Computed values

ScGaAl2O6 (R3) was studied in PBEsol (remark: doubtful), where its direction-averaged hole mass mh (harmonic mean) equals 1.070 mₑ.